Compound; Symmetry; Theory; Density of states within about 0.2 eV of the Fermi energy [states/eV per atom]
GaB4Sb3P2; R3m; HSE06; 0.166